First-principles data

According to DFT-r2SCAN, the O_i–Mo_In complex in bixbyite In2O3 (charge +1, C1 symmetry, local vibrational mode: the 6th highest of 6, mostly of atoms other than the defect's O, in a phonon gap) has a kinetic energy fraction of the mode localized on a Mo neighbor at 1.79 Å from the defect O of 0.17, a mode kinetic energy fraction on the defect O of 0.08, a fractional contribution to the mode kinetic energy from an O atom in the neighbourhood of the defect of 0.07, a fractional contribution to the mode kinetic energy from an In atom in the neighbourhood of the defect of 0.06, a modal KE fraction (O neighbor, 2.31 Å from defect O) of 0.06 and a modal KE fraction (O neighbor, 2.58 Å from defect O) of 0.05. According to DFT-HSE06, the point defect C_O in beta-Ga2O3 (space group C2/m) (threefold (two tetrahedral Ga neighbors) O site, charge -1, 1 unpaired electron) has a smallest eigenvalue of the on-site force-constant matrix of C of 5.6 eV/Å², an intermediate principal on-site spring constant k_mid of carbon of 29.3 eV/Å² and a largest eigenvalue of the on-site force-constant matrix of C of 32.5 eV/Å². At the DFT-PBEsol level, the step running along [0-11] that results from misorientation towards (100) on the (211) surface of W (space group Im-3m) (unreconstructed, one layer high, from the vicinal (311) surface with terraces 7.3 Å wide, for the W atom with 7 neighbours within 3.28 Å) shows a z − z_bulk (z along the outward normal of the vicinal surface) of -0.21 angstrom, a mean bond strain with respect to the bulk crystal of -3.4 % and a mean energy of the filled d states (E_F set to zero) of -2.10 eV. At the DD-PBE0 on HSE06 geometries level, the V_N–Be_B complex in cubic BN (charge -1, spin 1/2, about Cs symmetry, nucleus: B with 3 N at 1.54 to 1.62 Å, 2.67 Å from the atom with the most spin, mean of 2 alike) shows a ¹¹B Fermi contact term A_iso of 68.5 MHz, an axial part b of the boron-11 hyperfine tensor (where A∥ = a + 2b) of 7.13 MHz, an e²qQ/h for ¹¹B of -0.54 MHz and a site spin magnetisation (Voronoi-cell integration) of 0.101 electrons. According to ωB97M-V//r2SCAN+rVV10, the reaction Zr* + 4 F* + 3 CF3COOH(g) → Zr vacancy + ZrF(CF3COO)3(g) + 3 HF(g) at a top Zr atom (originally bonded to 6 F; already out on the surface, 6.4 Å from its lattice site) on fluorinated (-111) facet of m-ZrO2 carrying 18.0 F per square nanometre (in a rebuilt form of the surface, 1.33 nm² cell) (remark: r2SCAN+rVV10 missed its lab check on which materials etch; the surface has many rebuilt forms, and lower ones may exist; the surface is metastable, as it has a lower form) has an overall reaction energy, normalised to the number of atoms removed of 3.06 eV. According to rev-vdW-DF2, an ordered monolayer of the alcohol C10H5F17O (R-OH → RO* + H*, R = 1H,1H,2H,2H-perfluorodecyl, H* on a surface anion) on clean (-111) surface of monoclinic ZrO2 (2.25 molecules per nm², 1 per cell) (remark: this kind of calculation missed its lab check; such tilts were far too large) has a tilt angle of the tails relative to the surface normal of 56 °. According to harmonic transition-state theory on rev-vdW-DF2, the surface reaction of adsorbed ZrCl2 with adsorbed H, giving adsorbed ZrCl and HCl, on the Al-terminated (110) face of D0₂₃-type ZrAl3 (remark: this method missed its lab check on barriers; a lower minimum lies just before the saddle) has a log10 of the forward rate coefficient in s⁻¹ per surface site at 200 °C, for unit coverages of the reactants of -7.5, a log10 of the forward rate coefficient in s⁻¹ per surface site at 300 °C, for unit coverages of the reactants of -3.8 and a log10 of the forward rate coefficient in s⁻¹ per surface site at 400 °C, for unit coverages of the reactants of -1.2. According to r2SCAN+rVV10//rev-vdW-DF2, the fragmentation Ta(CH3O)5(a) → Ta(CH3O)4(a) + CH3O(a) on (10-11)-oriented ε-TaN with nitrogen termination (remark: the same calculation in rev-vdW-DF2 missed its lab check) has an E_a from the adsorbed reactant of 0.47 eV and an apparent activation barrier, referenced to the gas-phase reactant of -4.70 eV. According to r2SCAN on HSE06 geometries, the Zn_Sn–N_O complex in rutile SnO2 (space group P4_2/mnm) (charge 0, spin 1/2, about C1 symmetry, nucleus: N with 1 O at 1.34 Å and 2 Sn at 2.16 to 2.17 Å, part of the defect and with the most spin) (remark: the sign means little, as η is near 1) has a C_Q(¹⁴N) of 4.16 MHz. According to DFT-HSE06, Ti on Si's site next to interstitial C in 4H-SiC (space group P63mc) (4H polytype, charge +1, spin 1/2, on the quasi-cubic site of Si, about Cs symmetry, nucleus: Ti with 6 C at 1.98 to 2.59 Å, part of the defect, 2.31 Å from the atom with the most spin) (remark: not checked against measurements; this charge is never the stable one) has a ⁴⁷Ti quadrupolar coupling constant of 55.7 MHz and an asymmetry parameter η of 0.67. At the DFT (LDA) level, tetragonal (P42/nmc) Hf0.5Zr0.5O2 with N on 1.56% of the anion sites and F on 1.56% of the anion sites (stress-free, one quasi-random Hf16Zr16O62NF cell) (remark: the same calculation in r2SCAN+rVV10 missed its lab check) shows a total energy relative to the ferroelectric orthorhombic phase (Pca21) of 42.2 meV per formula unit. At the LAK on r2SCAN geometries level, an O atom (bonded to 2 In and 1 Zn; 3.53 Å from the defect) at an O vacancy with one H 2.6 Å away (charge -1; as H on metal; the missing O was bonded to 2 In and 2 Zn; the metals nearest to the vacant site are In at 1.6 Å, In at 2.0 Å, Zn at 2.2 Å, Zn at 2.3 Å and Ga at 3.4 Å) in low-density non-crystalline InGaZnO4 (mass density 5.24 g/cm³) (remark: such values missed their lab check; a learned potential made the glass; metals trap two of the electrons, and in HSE06 such forms are almost never as stable as charge +1) shows an oxygen-17 quadrupolar coupling C_Q of 4.89 MHz. According to DD-r2SCAN, the V_O–Sc_Hf complex in baddeleyite-type HfO2 (on the O site with 4 Hf neighbours at a mean 2.20 Å, net spin 0 μB at charge -1 and 1 μB at charge -2) (remark: the pair isn't bound at some charges; the host also self-traps holes; such values missed their lab check) has an emission linewidth at 0 K for hole capture by the -2 charge state of 0.47 eV. According to TASK on r2SCAN geometries, As-site-doped InAs (F-43m) with 5.6×10²⁰ Cl atoms per cm³ (3.12% of that sublattice) (periodic array of neutral dopants, at the undoped r2SCAN+rVV10 lattice, site symmetry mm2, no spin-orbit coupling) (remark: not checked against measurements; the host is distorted throughout the cell) has an energy shift upon doping of the lowest component of the split valence band maximum of -0.097 eV, a spectral weight of the lowest sublevel of the split valence band edge of 59 %, an energy of the second-lowest VBM-derived level in the doped crystal relative to the undoped VBM of 0.050 eV and a weight of the second-lowest split VBM level in the spectral function of 28 %. At the rev-vdW-DF2 level, the dissociation of adsorbed Si2Cl6 into adsorbed SiCl2SiCl3 and Cl on the Br-covered, Si-terminated TaSi2(10-12) surface (6.5 Br nm⁻²) (1.53 nm² cell) (remark: the barrier may be too high, as the path starts above the reactants' lowest state; the layer rearranges into a higher form than its reference, and a lower one may exist; DFT didn't follow the whole path) shows a Si-Cl bond length in the transition state (breaking bond) of 2.16 angstrom, an absolute value of the transition-state imaginary frequency, frozen slab of 82 cm-1, a net adsorbate charge at the transition state from Bader analysis of -0.32 e and a zero-point energy contribution to the forward activation barrier of -0.02 eV. At the DFT-PBEsol level, P diffusion along the coincidence interface between Rh (111) and the O-terminated (0001) face of α-quartz SiO2 (matched at 13:4 surface cells, rotated by 13.9°, SiO2 strained by -1.5% and -1.5%) (remark: the same calculation in r2SCAN missed its lab check; an idealized interface; metastable, as the host can rebuild around the defect) shows an energy of the P interstitial/interstitialcy relative to the lowest-energy P configuration there of 0.00 eV. At the r2SCAN on r2SCAN+rVV10 geometries level, 2H-MoS2 (P63/mmc) substitutionally doped with oxygen to 7.7×10²⁰ cm⁻³ (2.08% of the sulfur sites) (bulk layered crystal, periodic array of neutral dopants, at the undoped r2SCAN+rVV10 lattice, no spin-orbit coupling) (remark: the same calculation in HSE06 missed its lab check; other states lie between the host-like edges) shows a computed ΔE_g on doping (host-like band edges) of 0.013 eV. According to r2SCAN ΔSCF on r2SCAN+rVV10 geometries, a Hf atom (bonded to 4 N, and to N of the surface) of intact adsorbed Hf(NEtMe)4 on bare TiN(100) surface (coverage 0.56 per nm²) (remark: not checked against measurements; less sure for a transition metal in a compound) has a core-level Hf 4f7/2 binding-energy shift (relative to Hf bonded to 4 N in gaseous Hf(NEtMe)4, after adding the adsorbate-free surface's work function) of -1.29 eV, an initial-state part of the Hf 4f7/2 shift (relative to Hf bonded to 4 N in gaseous Hf(NEtMe)4, after adding the adsorbate-free surface's work function) of 1.18 eV and a final-state (screening) part of the Hf 4f7/2 shift (relative to Hf bonded to 4 N in gaseous Hf(NEtMe)4, after adding the adsorbate-free surface's work function) of -2.47 eV. At the PBEsol ΔSCF on r2SCAN+rVV10 geometries level, a surface Ti atom (bonded to 8 Si, and to F of the adsorbate; level with the adsorbate-free surface's top heavy atom) beside intact adsorbed octafluorocyclobutane on bare TiSi2 (001) substrate (C54 phase) (coverage 0.64 per nm²) (remark: its lab check passed, but had no case like this; the thin slab distorts; the surface is metastable, as it has a lower form; at best metastable, as a reacted form is lower) shows a Ti 2p3/2 relative binding energy (substrate line set to zero) of 0.45 eV. At the harmonic transition-state theory on RPBE//rev-vdW-DF2 level, the reaction HCOOH* → HCO* + OH* on Ru(10-15) precovered with 2.4 Me-amd per nm² (1.69 nm² cell, Me-amd: N,N'-dimethylacetamidinate) (remark: an adsorbed state may be short-lived) shows a log10 of the reverse rate coefficient in s⁻¹ per surface site at 300 °C, for unit coverages of the reacting species of 6.2. At the r2SCAN+rVV10 level, NbN (100) surface, bare before adsorption, with 2.6 × 10¹⁴ H atoms/cm² adsorbed (0.78 nm² cell) (remark: from a provisional projection) shows a mean ICOHP of the intact Nb–N back bonds before modification, for surface Nb bonded to 1 H of the added atoms of -3.76 eV and an average Nb-N back-bond ICOHP after surface modification (unbroken bonds, surface Nb with 1 added H) of -3.30 eV. At the DFT-r2SCAN level, a Ga atom (bonded to 4 O; to 5 O without the defect; 2.36 Å from the defect) at an O vacancy (charge +2; the missing O was bonded to 3 Ga and 1 Zn; nearest metals Ga at 2.4 Å, Ga at 2.4 Å, Ga at 2.5 Å, Zn at 2.7 Å and Zn at 3.0 Å) in amorphous GaZnO_x (Ga/Zn = 2/1) (remark: not checked against measurements; a learned potential made the glass; includes a lasting rearrangement of the glass; without the cell's charged background, about 0.2 eV higher per unit of positive charge; with the core hole its sign may differ) shows an initial-state ΔBE(Ga 1s) vs. the Ga mean in the defect-free film of 0.39 eV and a change in the atom's initial-state Ga 1s binding energy on introducing the defect of 0.22 eV. At the LAK on r2SCAN geometries level, a Ga atom (neighbours O at 1.81, 1.87, 1.90 and 1.97 Å; H at 1.78 Å; nearest metal Ga at 2.66 Å; 1.78 Å from the defect) at an O vacancy holding one H (charge 0; as H on metal; the missing O was bonded to 3 Ga; nearest metals Ga at 1.6 Å, Ga at 1.7 Å, Ga at 2.3 Å, Ga at 3.3 Å and Ga at 3.4 Å) in amorphous GaZnO_x (Ga/Zn = 5/1) (remark: not checked against measurements; a learned potential made the glass; the isotropic part lacks core polarization; this form is never the stable one in HSE06) shows an isotropic hyperfine parameter for ⁶⁹Ga of 247 MHz, a ⁶⁹Ga hyperfine tensor principal component with the smallest absolute value of 221 MHz, a ⁶⁹Ga hyperfine principal value (intermediate in magnitude) of 224 MHz and a principal value of A(⁶⁹Ga) with the largest magnitude of 296 MHz. According to DFT-HSE06, interstitial hydrogen close to the interface between Al2SiO5 and GaN(0001) (3.3 Å into the amorphous Al2SiO5 from interface 2, the N face, (000-1), of GaN against Al2SiO5, bonded to 1 O at charge +1, bonded to 2 Al at charge -1) (remark: one site in one model; includes a wider rearrangement of the stack; not converged with the cell's size; this method missed its lab check; includes rebonding) has a ΔQ (+1/-1) of 18.2 amu^½ Å.